Calculated properties

formula  symmetry  method  remark  total magnetic moment per atom [Bohr magnetons per atom]
rhombohedral ClOY  -  HSE06+D3  -  0.00
KO₂Pr  R3̄m  r2SCAN  4f moments left out  0.00
CuMn2InTe4  I-42m  r2SCAN+rVV10  -  0.00
TaO2Cl  P21/m  r2SCAN+rVV10  -  0.00
As₄Mo₄Ti  Cm  r2SCAN  -  0.00
F₆PdZr  R3̄  r2SCAN  -  0.00
defect chalcopyrite CdGa2Se4  I-4  HSEsol  -  0.00
F₄LiSr₂  P3̄m1  r2SCAN  -  0.00
C₃FeMn₅  Pmn2₁  r2SCAN  -  1.72
Cs₃NiS₃  P6₃/m  r2SCAN  -  0.00
Ba₅CdGe₃  P6₃/mcm  r2SCAN  -  0.10
BaBiCsO₄  I4mm  r2SCAN  -  0.00